SiCl4 adsorbed on Co/Si-terminated CoSi(100) precovered with 3.4 CH2CHCH2 per nm², 1.17 nm² cell by optB88-vdW//rev-vdW-DF2 (remark: the same calculation in rev-vdW-DF2 missed its lab check on clean surfaces; it binds differently on the clean surface) -> change in E_ads with respect to the pristine surface (positive = less strongly bound) 0.17 eV
Si atom adsorbed on Ru(0001) at a Si precoverage of 12.6 nm⁻², 1.59 nm² of surface per periodic cell by RPBE//rev-vdW-DF2 (remark: the same calculation in rev-vdW-DF2 missed its lab check on clean surfaces; the layer has a lower arrangement that the search missed; the search may have missed a lower arrangement of the layer; the clean surface's cell may differ in width) -> change in E_ads with respect to the pristine surface (positive = less strongly bound) 0.27 eV
RhH(PF3)4 adsorbed on Rh(111) precovered with 1.9 PF3 per nm², 1.57 nm² cell by rev-vdW-DF2 (remark: this method missed its lab check on clean surfaces; it binds differently on the clean surface) -> change in E_ads with respect to the pristine surface (positive = less strongly bound) -0.67 eV
atomic H on Cp-precovered Ir(111) (2.5 Cp/nm²), 1.61 nm² of surface per periodic cell by RPBE//rev-vdW-DF2 (remark: the same calculation in rev-vdW-DF2 missed its lab check on clean surfaces; the clean surface's cell may differ in width) -> change in E_ads with respect to the pristine surface (positive = less strongly bound) 0.08 eV
MoO2Br2 adsorbed on Si-terminated tetragonal MoSi2(112) precovered with 6.5 Br per nm², 1.24 nm² cell by rev-vdW-DF2 (remark: this method missed its lab check on clean surfaces; the surface itself rearranges; it may split as it lands; an adsorbed state may be short-lived; the layer has a lower arrangement that the search missed) -> change in E_ads with respect to the pristine surface (positive = less strongly bound) 1.11 eV
MoO2F2 adsorbed on Mo(110) precovered with 3.6 C2H5 per nm², 1.12 nm² cell by RPBE//rev-vdW-DF2 (remark: the same calculation in rev-vdW-DF2 missed its lab check on clean surfaces; it may split as it lands) -> change in E_ads with respect to the pristine surface (positive = less strongly bound) 0.46 eV
SiH3CH3 adsorbed on Ru/Si-terminated CsCl-type RuSi(110) precovered with 7.2 Cl per nm², 0.97 nm² of surface per periodic cell by rev-vdW-DF2 (remark: this method missed its lab check on clean surfaces; the layer rearranges into a higher form than its reference, and a lower one may exist; it may split as it lands) -> change in E_ads with respect to the pristine surface (positive = less strongly bound) 0.64 eV
Ti(CH3NCH2)(N(CH3)2) adsorbed on Al-terminated Al3Ti(110) precovered with 8.6 C per nm², 1.4 nm² of surface per periodic cell by r²SCAN+rVV10//rev-vdW-DF2 (remark: the same calculation in rev-vdW-DF2 missed its lab check on clean surfaces; the surface itself rearranges; the layer rearranges into a higher form than its reference, and a lower one may exist; may include the slab's own magnetism; the program warned about an electronic state; the layer has a lower arrangement that the search missed; may include a further rebuilding of the surface) -> change in E_ads with respect to the pristine surface (positive = less strongly bound) -1.49 eV
adsorbed SiH3SiHSiH3 on the Si-terminated (111) surface of C54-phase TiSi2 at a C6H6 precoverage of 1.7 nm⁻², 1.82 nm² of surface per periodic cell by optB88-vdW//rev-vdW-DF2 (remark: the same calculation in rev-vdW-DF2 missed its lab check on clean surfaces; an adsorbate has partly split; the clean surface's cell may differ in width) -> change in E_ads with respect to the pristine surface (positive = less strongly bound) 0.00 eV
Ti(CH3)Cl3 adsorbate on gamma-TiAl(110) (Al termination) precovered with Cl at 8.8 nm⁻², 1.37 nm² of surface per periodic cell by r²SCAN+rVV10//rev-vdW-DF2 (remark: the same calculation in rev-vdW-DF2 missed its lab check on clean surfaces; the surface itself rearranges; the layer rearranges into a lower form than its reference; an adsorbed state may be short-lived; the search may have missed a lower arrangement of the layer; may include a further rebuilding of the surface; the layer is metastable; the slab's lower magnetic state isn't used; it binds differently on the clean surface) -> change in E_ads with respect to the pristine surface (positive = less strongly bound) 2.05 eV
Al(CH3CH(CH2)CH3)3 adsorbed on Al/Ni-terminated NiAl(110) precovered with 1.2 iPr-dad per nm², 1.64 nm² cell, iPr-dad: 1,4-diisopropyl-1,4-diazabutadiene by optB88-vdW//rev-vdW-DF2 (remark: the same calculation in rev-vdW-DF2 missed its lab check on clean surfaces; an adsorbed state may be short-lived; it binds differently on the clean surface) -> change in E_ads with respect to the pristine surface (positive = less strongly bound) 0.13 eV
atomic I adsorbed on Ni/Si-terminated NiSi(111) precovered with 1.9 dmap per nm², 1.54 nm² cell, dmap: 1-dimethylamino-2-propoxide by r²SCAN+rVV10//rev-vdW-DF2 (remark: the same calculation in rev-vdW-DF2 missed its lab check on clean surfaces; the layer has a lower arrangement that the search missed; the clean surface's cell may differ in width) -> change in E_ads with respect to the pristine surface (positive = less strongly bound) -0.12 eV
AlH3(N(CH3)3) on Al/Co-terminated CoAl(110) with 3.3 CH2CHCH2 nm⁻² preadsorbed, 0.91 nm² of surface per periodic cell by optB88-vdW//rev-vdW-DF2 (remark: the same calculation in rev-vdW-DF2 missed its lab check on clean surfaces; it may split as it lands) -> change in E_ads with respect to the pristine surface (positive = less strongly bound) 0.63 eV
SiH3N(CH3)2 adsorbed on Si-terminated Mo3Si(110) precovered with 16.3 O per nm², 1.35 nm² cell by r²SCAN+rVV10//rev-vdW-DF2 (remark: the same calculation in rev-vdW-DF2 missed its lab check on clean surfaces; the surface itself rearranges; the layer rearranges into a lower form than its reference; it may split as it lands; the search may have missed a lower arrangement of the layer; may include a further rebuilding of the surface; it binds differently on the clean surface) -> change in E_ads with respect to the pristine surface (positive = less strongly bound) 0.05 eV
SiH2Cl2 on Si-terminated CoSi2(111) with 0.7 iPr-DAD nm⁻² preadsorbed, 1.49 nm² cell, iPr-dad: 1,4-diisopropyl-1,4-diazabutadiene by rev-vdW-DF2 (remark: this method missed its lab check on clean surfaces; the clean surface's cell may differ in width) -> change in E_ads with respect to the pristine surface (positive = less strongly bound) -0.09 eV
SiH3SiH2 on the Ni-terminated (100) surface of δ-Ni2Si (axes b < a < c) bearing 2.9 PF3 species per nm², 1.05 nm² of surface per periodic cell by r²SCAN+rVV10//rev-vdW-DF2 (remark: the same calculation in rev-vdW-DF2 missed its lab check on clean surfaces; the layer rearranges into a higher form than its reference, and a lower one may exist; a bond is so stretched that an adsorbate may be little more than its pieces) -> change in E_ads with respect to the pristine surface (positive = less strongly bound) 0.37 eV